Simulation summary

r²SCAN on r²SCAN+rVV10 geometries predicts that an F atom (in C4HF5, which has no bond to the surface; bonded to C; F-C 1.32 Å; one of 4 alike) of reacted hexafluorobutadiene (split into C4HF5 (with H from the slab, with no bond to the surface) and HF (with H from the slab, with no bond to the surface)) on O/TiN(111) (1 ML in bulk-continuation N sites, 1/3 of the O present as OH) (coverage = 1.08/nm2) (remark: an idealized termination; other products may be lower) has a ground-state Bader charge of F of -0.67 e, a q_Bader(F) with the core hole (hole charge included) of 0.06 e, an adsorbate's uptake of Bader electrons in response to core ionisation (overstates the charge transfer) of 0.31 and an initial-state ΔBE(F 1s) range across like atoms (max − min) of 0.56 eV.